Computed values

Q: What does r2SCAN+U+rVV10 give for F6Hg3MoTe2 (space group C2/m, No. 12)?
A: The mean Bader basin volume (Hg) is 25.6 Å³, the mean Bader basin volume (Mo) is 10.6 Å³, the mean Bader basin volume (Te) is 31.1 Å³ and the mean Bader basin volume (F) is 14.9 Å³.

Q: What does DFT-r2SCAN give for Hf3Rh2Zr2 (space group C2/m, No. 12)?
A: The mean Bader basin volume (Hf) is 18.4 Å³, the mean Bader basin volume (Zr) is 18.4 Å³ and the mean Bader basin volume (Rh) is 25.2 Å³.

Task: estimate the DFT-r2SCAN result for CsF5LaNa (space group C2/c, No. 15).
Answer: mean Bader basin volume (Cs) 38.1 Å³, mean Bader basin volume (Na) 9.4 Å³, mean Bader basin volume (La) 19.4 Å³ and mean Bader basin volume (F) 20.0 Å³

Task: estimate the DFT-r2SCAN result for GeIrSr (space group P6_3/mmc, No. 194).
Answer: mean Bader basin volume (Sr) 19.1 Å³, mean Bader basin volume (Ir) 30.6 Å³ and mean Bader basin volume (Ge) 21.2 Å³